TaWB in P4/mbm; HSE12s+SOC; near-Fermi-level density of states (DOS, window half-width ≈ 0.4 eV) 0.258 states/eV per atom
LiCuAg3Zn4 in Imm2; HSE03; near-Fermi-level density of states (DOS, window half-width ≈ 0.4 eV) 0.240 states/eV per atom; excess enthalpy over a mechanical mixture of I4/mmm LiAg4Zn4 and I4/mmm LiCu4Zn4 13.38 meV atom⁻¹
Hf2NbCN2 in I4mm, Ta_Hf (next to 4 C and 2 N), 1 in 10; TM; near-Fermi-level density of states (DOS, window half-width ≈ 0.4 eV) 0.305 states/eV per atom
PdPt11Te6 in Cm, middle pair; DFT (r2SCAN); near-Fermi-level density of states (DOS, window half-width ≈ 0.4 eV) 0.433 states/eV per atom
Sc3MnCu2Pb3 in Amm2; N12; near-Fermi-level density of states (DOS, window half-width ≈ 0.4 eV) 0.663 states/eV per atom; electron spin polarization in an energy window around E_F -37.81 %; largest local magnetic moment (spin contribution) 3.323 μ_B
IrGe2 in Fm-3m, neutral Va_Ir, 24-atom cell; HSEsol; near-Fermi-level density of states (DOS, window half-width ≈ 0.4 eV) 0.376 states/eV per atom
Y5Si3 in P6_3/mcm, Na_Y (15-fold site), 1 in 20; DFT (r2SCAN); near-Fermi-level density of states (DOS, window half-width ≈ 0.4 eV) 0.556 states/eV per atom
Fe2P-type dicobalt phosphide; optB88-vdW; near-Fermi-level density of states (DOS, window half-width ≈ 0.4 eV) 1.029 states/eV per atom; electron spin polarization in an energy window around E_F -47.38 %; largest local magnetic moment (spin contribution) 0.722 μ_B
CaAu5Ge2 in Immm; DFT-PBEsol; near-Fermi-level density of states (DOS, window half-width ≈ 0.4 eV) 0.334 states/eV per atom
AgMnSnSe4 in Imma, neutral Sn_i, 28-atom cell; MS-PBEl; near-Fermi-level density of states (DOS, window half-width ≈ 0.4 eV) 0.282 states/eV per atom; electron spin polarization in an energy window around E_F 28.78 %; M_tot per cell 14.75 μ_B; largest local magnetic moment (spin contribution) 3.946 μ_B
Ge2SbS3 in P-1, Te_Sb, 1 in 6; rVV10; near-Fermi-level density of states (DOS, window half-width ≈ 0.4 eV) 0.194 states/eV per atom
Ti2W2AlC3 in P6_3mc, Ta_Ti (6-fold site), 25% Ta; AM05; near-Fermi-level density of states (DOS, window half-width ≈ 0.4 eV) 0.339 states/eV per atom
SrAgVTe3 in P2_1/m; DFT-PBEsol; near-Fermi-level density of states (DOS, window half-width ≈ 0.4 eV) 0.508 states/eV per atom; electron spin polarization in an energy window around E_F 86.99 %; largest local magnetic moment (spin contribution) 2.131 μ_B
Mg2Ni3In3 in P63/mcm; v2-sregTM; near-Fermi-level density of states (DOS, window half-width ≈ 0.4 eV) 0.385 states/eV per atom
ZrRu6P4 in P-6m2, neutral Va_Ru (11-fold site), 33-atom cell; DFT-PBEsol; near-Fermi-level density of states (DOS, window half-width ≈ 0.4 eV) 0.457 states/eV per atom
B2 W0.5Mo0.5; hybrid DFT (HSE06); near-Fermi-level density of states (DOS, window half-width ≈ 0.4 eV) 0.403 states/eV per atom
TiMnCo4 in F-43m, neutral Ti_Mn, 24-atom cell; SOGGA; near-Fermi-level density of states (DOS, window half-width ≈ 0.4 eV) 1.220 states/eV per atom; electron spin polarization in an energy window around E_F -36.17 %; M_tot per cell 24.67 μ_B; largest local magnetic moment (spin contribution) 3.271 μ_B
TaPt in Pmma; hybrid DFT (HSE06); near-Fermi-level density of states (DOS, window half-width ≈ 0.4 eV) 0.380 states/eV per atom
Sc4AgZn2In in R-3m, Al_Zn, 1 in 8; TM; near-Fermi-level density of states (DOS, window half-width ≈ 0.4 eV) 0.816 states/eV per atom
TaPt2SeS4Te in Cm; DFT (LDA); near-Fermi-level density of states (DOS, window half-width ≈ 0.4 eV) 0.285 states/eV per atom
TaSi2 (tantalum disilicide) in P3_212, W_Si, 1 in 18; r²SCAN+SOC; near-Fermi-level density of states (DOS, window half-width ≈ 0.4 eV) 0.311 states/eV per atom
Y3Zr2N4 in P-3m1, neutral Va_N (site 2 of 2), 36-atom cell; DFT (r2SCAN); near-Fermi-level density of states (DOS, window half-width ≈ 0.4 eV) 0.394 states/eV per atom
ZrS (zirconium monosulfide) in P4/nmm, Pb_Zr, 1 in 16; r²SCAN+SOC; near-Fermi-level density of states (DOS, window half-width ≈ 0.4 eV) 0.538 states/eV per atom
Au6In3Sb2 in P2_1/c; OFR2; near-Fermi-level density of states (DOS, window half-width ≈ 0.4 eV) 0.331 states/eV per atom
Fe2Pt3Ni4 in C2/m; DFT-PBEsol; near-Fermi-level density of states (DOS, window half-width ≈ 0.4 eV) 1.046 states/eV per atom; electron spin polarization in an energy window around E_F -39.34 %; shear modulus (VRH average) 96.23 GPa; modulus of elasticity (Hill average) 253.9 GPa; max. Γ phonon freq. (computed cell) 254.0 cm⁻¹; largest local magnetic moment (spin contribution) 2.878 μ_B
W (tungsten) in Pm-3n, Mn_W (12-fold site), 1 in 32; DFT-PBEsol; near-Fermi-level density of states (DOS, window half-width ≈ 0.4 eV) 0.492 states/eV per atom; electron spin polarization in an energy window around E_F 5.28 %; M_tot per cell 0.983 μ_B; largest local magnetic moment (spin contribution) 1.147 μ_B
Sr2CaIr in Pnma; DFT-PBEsol; near-Fermi-level density of states (DOS, window half-width ≈ 0.4 eV) 0.548 states/eV per atom
Pt2Se3 in C2/m; r²SCAN-L; near-Fermi-level density of states (DOS, window half-width ≈ 0.4 eV) 0.287 states/eV per atom
Ca2Ir3PtSi4 in C222; r²SCAN+SOC; near-Fermi-level density of states (DOS, window half-width ≈ 0.4 eV) 0.428 states/eV per atom
ScHfMo4 in F-43m; hybrid DFT (HSE06); near-Fermi-level density of states (DOS, window half-width ≈ 0.4 eV) 0.673 states/eV per atom
TiAuAl2 in P4/mmm; AM05+SOC; near-Fermi-level density of states (DOS, window half-width ≈ 0.4 eV) 0.484 states/eV per atom
Mg3Y3Pt2Al in P31m; TPSS; near-Fermi-level density of states (DOS, window half-width ≈ 0.4 eV) 0.683 states/eV per atom